Computed values

Sn4GeTe5 (I4), holes | r²SCAN+SOC (remark: The undoped crystal's own electrons and holes change the coefficient by 10 μV/K or more up to 10¹⁹ per cm³ at 600 K and up to 10²⁰ at 900 K, and the second set's often at heavier doping and lower temperature too. Those values hang on the gap, and on giving electrons and holes the same relaxation time. r2SCAN usually makes a gap too narrow. HSE06 gives these bands a gap of 0.35 eV) | maximum PF/τ at 300 K 23 ×10¹⁰ W/(m K² s) | maximum PF/τ at 600 K 68 ×10¹⁰ W/(m K² s) | maximum PF/τ at 900 K 110 ×10¹⁰ W/(m K² s)
Ca2LaAgSe4 (P2/m) | HSE06+SOC | intrinsic electrical conductivity in the most conductive direction divided by the relaxation time at 900 K 0.00035 ×10¹⁸ per Ω m s | σ_2/τ (undoped, 900 K) 0.00035 ×10¹⁸ per Ω m s | lowest principal conductivity over scattering time at 900 K without doping 1.7e-05 ×10¹⁸ per Ω m s
RuSi (Immm) | DFT-r2SCAN | maximum phonon energy 67 meV
CaHI (P4/nmm), p-type transport | r²SCAN+SOC | S (900 K, doping 1e+18 cm⁻³) 666 μV/K | S (900 K, doping 1e+19 cm⁻³) 468 μV/K | S (900 K, doping 1e+20 cm⁻³) 278 μV/K | S (900 K, doping 1e+21 cm⁻³) 135 μV/K
ordered Hg0.5Zn0.5Se (Pmn21) | r²SCAN+SOC (remark: The undoped crystal's own electrons and holes change the coefficient by 10 μV/K or more up to 10¹⁹ per cm³ at 600 K and up to 10¹⁹ at 900 K, and the second set's often at heavier doping and lower temperature too. Those values, of which some even have their sign reversed, hang on the gap, and on giving electrons and holes the same relaxation time. r2SCAN usually makes a gap too narrow. HSE06 gives these bands a gap of 0.82 eV) | Seebeck coefficient α at 300 K without doping -404 μV/K | Seebeck coefficient α at 600 K without doping -209 μV/K | Seebeck coefficient α at 900 K without doping -147 μV/K
AgHg2InTe4 (I-42m) | r²SCAN+SOC (remark: The undoped crystal's own electrons and holes change the coefficient by 10 μV/K or more up to 10¹⁹ per cm³ at 300 K, up to 10¹⁹ at 600 K and up to 10²⁰ at 900 K, and the second set's often at heavier doping and lower temperature too. Those values, of which some even have their sign reversed, hang on the gap, and on giving electrons and holes the same relaxation time. r2SCAN usually makes a gap too narrow. HSE06 gives these bands a gap of 0.25 eV) | intrinsic electron or hole concentration at 300 K 6.7e+17 cm^-3 | intrinsic electron or hole concentration at 600 K 2.8e+18 cm^-3 | intrinsic electron or hole concentration at 900 K 6.9e+18 cm^-3
BaAlSi5O2N7 (P1), at a temperature of 600 K | DFT-r2SCAN | cubic force at classical thermal amplitudes (% of harmonic) 16 | four-phonon percentage of the total scattering rate of heat-carrying phonons 16 | percentage contribution of tunneling to thermal conductivity 16
Ba4Ta2WO12 (R3m), holes | HSE06+SOC | S (900 K, doping 1e+18 cm⁻³) 851 μV/K | S (900 K, doping 1e+19 cm⁻³) 653 μV/K | S (900 K, doping 1e+20 cm⁻³) 454 μV/K | S (900 K, doping 1e+21 cm⁻³) 255 μV/K